First-principles data

With r²SCAN+rVV10, we obtain for C15H13ClN4O2 (space group P-1) a principal component of the electric field gradient at the chlorine site of 34.9 ×10²¹ V/m², an EFG asymmetry parameter η at the Cl site of 0.16, a Cl quadrupolar coupling constant CQ (absolute value) of 69.0 MHz and a highest pure quadrupole resonance frequency of chlorine of 34.6 MHz. Calculations on triclinic C10H17N7O2 (space group P-1) with r²SCAN with spin–orbit coupling yield a hole-band spin splitting of 0.00 meV, a valence-band linear Rashba/Dresselhaus spin-splitting coefficient of 0.00 eV Å, a magnitude of the conduction-band spin splitting of 0.00 meV and a k-linear conduction-band spin-splitting coefficient of 0.00 eV Å. With r²SCAN+rVV10, we obtain for monoclinic NpNa2SbTe4 (space group P2/m) an occupation n_6d per Np atom of 2.0, an occupation n_5f per Np atom of 4.2, a Np 5f-band center vs. VBM (occupied states) of -0.62 eV, an occupation n_5s per Sb atom of 2.0, a Sb 5s-band center vs. VBM (occupied states) of -8.87 eV and an occupation n_5p per Sb atom of 2.6. Calculations on Ni2InAl (space group P4/mmm) with DFT-r2SCAN yield a volume-normalized absorption cross section of a small nanosphere in water (400–700 nm) of 18 μm²/μm³ and a volume-normalized absorption cross section of a small nanosphere in water (700–1350 nm) of 10 μm²/μm³.